Simulation summary

interface between YIn and ZnO(10-10) by r2SCAN with HSE06 band edges (remark: this method failed its lab check) => electron injection barrier -0.49 eV, hole injection barrier 2.99 eV
Zr0.6Al0.4O1.31N0.33 gate dielectric on GaN by r2SCAN with hybrid band edges (remark: a learned potential made the glass; this method failed a lab check: barrier for electrons) => conduction band discontinuity (Zr0.6Al0.4O1.31N0.33 minus GaN) 1.418 eV
Ag(001) deposited on In2O3(0001) (corundum type) by r2SCAN+rVV10 with HSE06 band edges => electron injection barrier 0.01 eV [experimental value: Ag on In2O3: Schottky barrier for electrons = 0.22 eV (single crystal, melt-grown, cleaved in ultrahigh vacuum)]
interface between TaB2 and c-BN(001) by r2SCAN with HSE06 band edges (remark: this method failed its lab check) => electron injection barrier 2.86 eV, hole injection barrier 2.92 eV
interface between Nb3Pt and AlP(001) by r2SCAN with HSE06 band edges (remark: this method failed its lab check) => electron injection barrier 0.59 eV, hole injection barrier 1.67 eV
interface between Mg2Cu and c-BN(001) by r2SCAN with HSE06 band edges (remark: this method failed its lab check) => electron injection barrier 2.50 eV, hole injection barrier 3.28 eV
Nb3Sn(110) deposited on SiC2N4(110) by r2SCAN+rVV10 with HSE06 band edges (remark: this method failed a lab check: a barrier's change between two metals on one substrate) => electron injection barrier 2.75 eV, hole injection barrier 2.82 eV
Pt(111) deposited on Sn2S3(001) by r2SCAN+rVV10 with HSE06 band edges (remark: this method failed a lab check: a barrier's change between two metals on one substrate) => electron injection barrier 0.45 eV, hole injection barrier 0.77 eV
YSe(100) deposited on Te(10-10) by r2SCAN+rVV10 with HSE06 band edges (remark: this method failed a lab check: a barrier's change between two metals on one substrate) => electron injection barrier 0.23 eV, hole injection barrier 0.18 eV
MoSe2 monolayer on a ZrC(100) electrode by r2SCAN+rVV10 with HSE06 band edges (remark: this method failed a lab check: a barrier's change between two contacts, against spectra) => electron injection barrier 0.337 eV, hole injection barrier 1.468 eV
R3m NiS(10-11) on P-3m1 SnS2(0001) by r2SCAN+rVV10 with HSE06 band edges (remark: this method failed a lab check: a barrier's change between two metals on one substrate) => electron injection barrier 0.29 eV, hole injection barrier 1.99 eV
amorphous Ga2O3 on In2AsP by r2SCAN with hybrid band edges (remark: a learned potential made the glass; this method failed its lab check) => conduction band discontinuity (Ga2O3 minus In2AsP) 0.741 eV, valence band discontinuity (barrier for holes from In2AsP into Ga2O3) 3.202 eV
interface between Sc3RuC4 and 3C-SiC(001) by r2SCAN with HSE06 band edges (remark: this method failed its lab check) => electron injection barrier 0.13 eV, hole injection barrier 2.09 eV
R-3m Ti5Al2C3(0001) on P42/mnm SnO2(110) by r2SCAN+rVV10 with HSE06 band edges (remark: this method failed a lab check: a barrier's change between two metals on one substrate) => electron injection barrier -0.48 eV, hole injection barrier 3.33 eV
WP2 on Ge(111) by r2SCAN with HSE06 band edges (remark: this method failed its lab check) => electron injection barrier 0.59 eV, hole injection barrier 0.06 eV
R-3m Bi4Se3(0001) on R-3m RbNdO2(0001) by r2SCAN+rVV10 with HSE06 band edges (remark: this method failed a lab check: a barrier's change between two metals on one substrate; 4f levels left out) => electron injection barrier 4.06 eV, hole injection barrier 0.73 eV